First-principles data

Within r2SCAN+rVV10, the reaction O-[C5H15N2Si]* + HfCl4 → O-HfCl3* + [C5H15N2Si]Cl at a full inhibitor layer of tris(dimethylamino)(methyl)silane (bound by SiMe(NMe2)3 + H* → SiC5H15N2* + C2H7N; 1.4 per nm²), less one molecule per cell, on amorphous SiO2 with 4.1 OH/nm² (1.45 nm² periodic slab model) (remark: one patch of a glass that a learned potential made; the slab has a lower form) is found to have a reacting Si-Cl distance at the transition state of 2.32 Å, a reacting Hf-O distance at the transition state of 2.19 Å, a reacting Si-O distance at the transition state of 1.95 Å and a reacting Hf-Cl distance at the transition state of 2.61 Å.